We ran r2SCAN on the B$_{C}$ defect (site 2 of 2) in 4H-SiC (-1% (0001) epitaxial strain, dopant fraction 1/16) (remark: doubtful: it includes the strain energy of another functional's geometry) and found that its substitution energy is 2.4 eV.